First-principles data

gaseous MgH2, name: magnesium dihydride / binary-encounter-Bethe (BEB) theory on G0W0 levels//ωB97X-D3(BJ) (remark: not checked against measurements) / electron-impact TICS at 10 eV: 0.0194 Å² / electron-impact TICS at 12 eV: 0.590 Å² / electron-impact TICS at 15 eV: 1.69 Å² / electron-impact TICS at 20 eV: 2.96 Å² / electron-impact TICS at 30 eV: 4.10 Å² / electron-impact TICS at 50 eV: 4.43 Å²
gaseous WF3Cl2, name: dichlorotrifluorotungsten / binary-encounter-Bethe (BEB) theory on G0W0 levels//ωB97X-D3(BJ) (remark: not checked against measurements) / electron-impact TICS at 10 eV: 0.0446 Å² / electron-impact TICS at 12 eV: 0.168 Å² / electron-impact TICS at 15 eV: 1.13 Å² / electron-impact TICS at 20 eV: 3.88 Å² / electron-impact TICS at 30 eV: 8.36 Å² / electron-impact TICS at 50 eV: 12.5 Å²